With harmonic transition-state theory on RPBE//rev-vdW-DF2, we obtain for the reaction Ir(EtCp)(chd)* → Ir(chd)* + (EtCp)* on Ir(211) precovered with 7.7 NH per nm² (1.82 nm² cell, chd: 1,3-cyclohexadiene) (remark: may be too fast, as any rise to the separated fragments isn't counted) a log10 of the reaction probability per collision from the gas (300 °C, if the layer doesn't block it) of -28.5.
With harmonic transition-state theory on rev-vdW-DF2, we obtain for HI(ads) → H(ads) + I(ads) over Ru(0001) at 2.0 nm⁻² CH2CHCHCH2 precoverage (surface cell area 1.02 nm²) (remark: this method missed its lab check on clean surfaces' barriers; any barrier to entering the layer is left out) a log10 of the reaction probability per collision from the gas (300 °C, if the layer doesn't block it) of 0.0.
Calculations on the reaction Rh(C2H4)2(acac)* → Rh(C2H4)(acac)* + C2H4* on Rh(111) precovered with 7.6 CO per nm² (1.57 nm² cell, acac: acetylacetonate) with harmonic transition-state theory on RPBE//rev-vdW-DF2 (remark: the barrier may be far too high, as the path may not begin at the reactant's lowest pose; a lower path may have been missed; any barrier to entering the layer is left out; no saddle was found on the path; may be too fast, as any rise to the separated fragments isn't counted) yield a log10 of the reaction probability per collision from the gas (300 °C, if the layer doesn't block it) of -30.8.
With harmonic transition-state theory on RPBE//rev-vdW-DF2, we obtain for HCOOH(a) → HCO(a) + OH(a) on bromine-precovered molybdenum (321) at 6.3 Br nm⁻² (surface cell area 1.11 nm²) (remark: any barrier to entering the layer is left out) a log10 of the reaction probability per collision from the gas (300 °C, if the layer doesn't block it) of -12.0.
Calculations on the reaction AlH3(N(CH3)3)* → AlH3* + N(CH3)3* on Al-terminated Al3Ti(110) precovered with 10.0 Cl per nm² (surface cell area 1.4 nm²) with harmonic transition-state theory on rev-vdW-DF2 (remark: this method missed its lab check on clean surfaces' barriers; the layer has a lower arrangement that the search missed; the barrier may be too high, as the path starts above the reactants' lowest state; the saddle has no imaginary mode on a rigid slab; the surface itself rearranges; the layer rearranges into a higher form than its reference, and a lower one may exist; may include a further rebuilding of the surface; may be too fast, as any rise to the separated fragments isn't counted) yield a log10 of the reaction probability per collision from the gas (300 °C, if the layer doesn't block it) of -11.0.
With harmonic transition-state theory on r²SCAN+rVV10//rev-vdW-DF2, we obtain for SiH3CH3* → SiH2CH3* + H* on F-precovered, Si-terminated TaSi2(10-12) (15.7 F/nm²) (surface cell area 1.53 nm²) (remark: the same calculation in rev-vdW-DF2 missed its lab check on clean surfaces' barriers; the layer has a lower arrangement that the search missed; the surface itself rearranges; counts from the reactant's rearranged layer; the search may have missed a lower arrangement of the layer; may include a further rebuilding of the surface; any barrier to entering the layer is left out) a log10 of the reaction probability per collision from the gas (300 °C, if the layer doesn't block it) of -4.0.
With harmonic transition-state theory on optB88-vdW//rev-vdW-DF2, we obtain for the Ni(CO)4* → Ni(CO)3* + CO* step on a mixed Al/Ni-terminated NiAl(110) slab carrying 4.3 co-adsorbed CO per nm² beforehand (surface cell area 0.94 nm²) (remark: the same calculation in rev-vdW-DF2 missed its lab check on clean surfaces' barriers; any barrier to entering the layer is left out; may be too fast, as any rise to the separated fragments isn't counted) a log10 of the reaction probability per collision from the gas (300 °C, if the layer doesn't block it) of 0.0.
With harmonic transition-state theory on RPBE//rev-vdW-DF2, we obtain for the reaction SiH2I2* → SiHI2* + H* on Si-terminated PtSi(011) (axes b < a < c) precovered with 3.8 CH3 per nm² (surface cell area 1.58 nm²) (remark: any barrier to entering the layer is left out) a log10 of the reaction probability per collision from the gas (300 °C, if the layer doesn't block it) of -8.0.
Calculations on the reaction Ru(Me-amd)2(CO)2* → Ru(Me-amd)2(CO)* + CO* on Al-terminated RuAl(100) precovered with 14.9 Al per nm² (1.61 nm² cell, Me-amd: N,N'-dimethylacetamidinate) with harmonic transition-state theory on optB88-vdW//rev-vdW-DF2 (remark: the same calculation in rev-vdW-DF2 missed its lab check on clean surfaces' barriers; the saddle has no imaginary mode on a rigid slab; the surface itself rearranges; the layer is metastable; an earlier saddle may be higher; may be too fast, as any rise to the separated fragments isn't counted) yield a log10 of the reaction probability per collision from the gas (300 °C) of 0.0.
Calculations on the reaction CoCp2* → Co(Cp)* + (Cp)* on Co/Si-terminated CoSi(100) precovered with 20.5 Co per nm² (1.56 nm² cell) with harmonic transition-state theory on optB88-vdW//rev-vdW-DF2 (remark: the same calculation in rev-vdW-DF2 missed its lab check on clean surfaces' barriers; the path may rise further; only an estimate, as no saddle converged; may be too fast, as any rise to the separated fragments isn't counted) yield a log10 of the reaction probability per collision from the gas (300 °C) of 0.0.
With harmonic transition-state theory on rev-vdW-DF2, we obtain for the reaction Si3H8* → SiH3SiHSiH3* + H* on Si-terminated NbSi2(10-12) precovered with 16.3 F per nm² (1.53 nm² cell) (remark: this method missed its lab check on clean surfaces' barriers; the layer has a lower arrangement that the search missed; the surface itself rearranges; counts from the reactant's rearranged layer; may include a further rebuilding of the surface) a log10 of the reaction probability per collision from the gas (300 °C, if the layer doesn't block it) of -10.0.
With harmonic transition-state theory on optB88-vdW//rev-vdW-DF2, we obtain for SiH3CH3* → SiH2CH3* + H* on I-precovered, Si-terminated tetragonal MoSi2(112) (5.6 I/nm²) (surface cell area 1.24 nm²) (remark: the same calculation in rev-vdW-DF2 missed its lab check on clean surfaces' barriers; the barrier may be far too high, as the path may not begin at the reactant's lowest pose; the surface itself rearranges; the layer rearranges into a higher form than its reference, and a lower one may exist; the search may have missed a lower arrangement of the layer) a log10 of the reaction probability per collision from the gas (300 °C, if the layer doesn't block it) of -9.9.
Calculations on the reaction NiCp(NO)* → Ni(NO)* + (Cp)* on Ni/Si-terminated NiSi(111) precovered with 2.6 Si per nm² (surface cell area 1.16 nm²) with harmonic transition-state theory on optB88-vdW//rev-vdW-DF2 (remark: the same calculation in rev-vdW-DF2 missed its lab check on clean surfaces' barriers; the path may rise further; only an estimate, as no saddle converged; may be too fast, as any rise to the separated fragments isn't counted) yield a log10 of the reaction probability per collision from the gas (300 °C) of 0.0.